Simulation summary

Crystal & Space group & Case & Functional & Remark & Result \\
\hline
TaCoSb & F$\bar{4}$3m & neutral Ta monovacancy (V$_\text{Ta}$), 24-atom supercell, elemental reference states & DFT-PBEsol & doubtful: it includes the strain energy of another functional's geometry & ΔE$_{f}$ -2.4 eV \\
GeBi2Te4 & R3m & sheet, 2 layers & r2SCAN+rVV10 & doubtful & electron affinity 4.2 eV \\
W$_{2}$MoSi$_{6}$ & Fmmm & neutral Si monovacancy (V$_\text{Si}$) (next to 1 Mo, 5 Si and 4 W), 27-atom simulation cell & DFT-PBE & - & average outward displacement of the defect's nearest neighbors -0.008 angstrom; maximum host-atom displacement 0.125 angstrom \\
MoReS4 & Pmma & neutral Mo-on-Re antisite, 24-atom cell, from the pure elements & PBE+D3(BJ) & - & ΔE$_{f}$ -1.8 eV \\
Ti$_{5}$CN$_{4}$ & I4/m & Ti-site Mo (Mo$_\text{Ti}$) (next to 2 C and 4 N), 1 in every 15 substituted & MACE-MPA-0 (machine-learned potential) & - & substitution energy 2.2 eV \\
Li$_{2}$AuAgCd$_{4}$ & R3m & neutral Cd monovacancy (V$_\text{Cd}$) (next to 1 Ag, 1 Au and 6 Li), 32-atom simulation cell & revPBE & - & density of states within about 0.4 eV of the Fermi energy 0.303 states/eV per atom \\
Pb$_{2}$Cd$_{2}$Se$_{3}$S & I4/mmm & - & DFT-PBE & - & density of states within about 0.4 eV of the Fermi energy 0.155 states/eV per atom \\
MgZnTe$_{2}$ & R3m & (11$\bar{2}$0) facet, 4.4 Å thick film & HSE06@PBE & - & electron affinity 2.8 eV \\
Zn$_{6}$P$_{3}$I$_{2}$Br & P31m & - & GLLB-SC & - & theoretical electronic band gap 1.4 eV \\
NbWGe$_{2}$Si$_{2}$ & Amm2 & (010) facet, 4.7 Å thick film & DFT-PBE & - & density of states within about 0.2 eV of the Fermi energy 0.964 states/eV per atom \\
ScTaS6 & Pm & neutral Sc vacancy, 32-atom cell & r2SCAN+D3(BJ) & - & theoretical HOMO-LUMO gap 0.000 eV \\
PdCu$_{3}$ & P4/mmm & Pd-site Au (Au$_\text{Pd}$), 25% Au-doped, under -2% (001) epitaxial strain & rSCAN & doubtful: the cell isn't fully relaxed & density of states within about 0.4 eV of the Fermi energy 0.281 states/eV per atom \\